LDA predicts that an atomically thin sheet of HfSSe (remark: doubtful) has an electron affinity χ of 5.24 eV.

RPBE predicts that a sheet of AsSbSTe2 (+3.2% biaxial strain in its plane) (remark: doubtful) has an electron affinity χ of 5.04 eV.

PBEsol predicts that an atomically thin sheet of AlAs$_{2}$Br$_{2}$Nb (remark: doubtful) has an electron affinity χ of 4.93 eV.

LDA predicts that an atomically thin sheet of Bi$_{2}$Se$_{3}$ has an electron affinity χ of 5.30 eV.

r2SCAN gives a sheet of MoSeTe (remark: doubtful) an electron affinity χ of 4.08 eV.

PBE gives an atomically thin sheet of MoS$_{2}$ an electron affinity χ of 4.28 eV.

HSE06@PBE gives an atomically thin sheet of Br$_{2}$GeLa$_{2}$ (+2.4% biaxial strain in its plane) an electron affinity χ of 3.85 eV.

PBE0@PBE gives a sheet of Sn2SSe3 an electron affinity χ of 4.84 eV.

PBE predicts that an atomically thin sheet of Mo$_{3}$Se$_{4}$Te$_{4}$Ti (on the lattice of Hf3TiSe4Te4) (remark: doubtful) has an electron affinity χ of 5.08 eV.

optB88-vdW predicts that an atomically thin sheet of ordered Zr$_{0.5}$Ti$_{0.5}$SnS$_{4}$ (+1% biaxial strain in its plane) has an electron affinity χ of 6.76 eV.

PBE+SOC predicts that an atomically thin sheet of ordered Sn$_{0.25}$Ge$_{0.75}$Se (-0.8% biaxial strain in its plane) (remark: doubtful) has an electron affinity χ of 3.40 eV.

PBEsol gives an atomically thin sheet of Bi$_{2}$Te$_{3}$ an electron affinity χ of 4.33 eV.

r2SCAN predicts that an atomically thin sheet of ordered Hf$_{0.75}$Zr$_{0.25}$Se$_{2}$ (+6% uniaxial strain along a shortest lattice vector, other dimensions held) has an electron affinity χ of 4.98 eV.

PBEsol predicts that an atomically thin sheet of IPW (on the lattice of WPBr) (remark: doubtful) has an electron affinity χ of 5.73 eV.

r2SCAN predicts that an atomically thin sheet of Bi$_{2}$SeTe$_{2}$ (+1% uniaxial strain in its plane, at right angles to a shortest lattice vector) (remark: doubtful) has an electron affinity χ of 4.92 eV.

r2SCAN predicts that a sheet of SnGeBi4Se8 (-1.2% biaxial strain in its plane) (remark: doubtful) has an electron affinity χ of 5.53 eV.

PBEsol predicts that an atomically thin sheet of BiSbTe$_{3}$ (+3% biaxial strain in its plane) has an electron affinity χ of 4.82 eV.

HSE06 gives an atomically thin sheet of Bi$_{2}$GeTe$_{4}$ an electron affinity χ of 4.19 eV.

HSE06@PBE gives an atomically thin sheet of Sb$_{2}$Te$_{3}$ (-1% biaxial strain in its plane) an electron affinity χ of 3.98 eV.

HSE06@PBE gives an atomically thin sheet of ordered GeS$_{0.5}$Se$_{0.5}$ (-1% biaxial strain in its plane) an electron affinity χ of 3.09 eV.

HSE06 gives a sheet of GeO an electron affinity χ of 2.98 eV.

PBEsol+D3(BJ) predicts that a sheet of In3Se2S (remark: doubtful) has an electron affinity χ of 4.45 eV.

r2SCAN gives a sheet of HfS2 (on the lattice of TiS2) an electron affinity χ of 5.41 eV.

PBEsol predicts that an atomically thin sheet of SSeSn (remark: doubtful) has an electron affinity χ of 5.76 eV.

PBE gives an atomically thin sheet of Pt$_{2}$S$_{2}$Se$_{3}$SnTe (remark: doubtful) an electron affinity χ of 4.66 eV.

WC gives a freestanding sheet of GeBiSbTe₄ (under an in-plane biaxial strain of +1%) (remark: doubtful) an electron affinity χ of 4.44 eV.

LDA gives an atomically thin sheet of BiBr$_{6}$In (+2.4% biaxial strain in its plane) an electron affinity χ of 4.24 eV.

PBEsol predicts that a nanosheet of ordered ReSe₁.₅S₀.₅ (under an in-plane biaxial strain of +1.5%) (remark: doubtful) has an electron affinity χ of 4.06 eV.

revTPSS gives a sheet of Sc4Se3Te3 an electron affinity χ of 4.93 eV.

PBEsol predicts that an atomically thin sheet of Br$_{2}$Mn (remark: not the ground state) has an electron affinity χ of 4.46 eV.

LDA predicts that an atomically thin sheet of Br$_{6}$PbTi (+3.2% uniaxial strain along a shortest lattice vector) has an electron affinity χ of 5.38 eV.

PBE gives an atomically thin sheet of GeS (+2% biaxial strain in its plane) an electron affinity χ of 3.28 eV.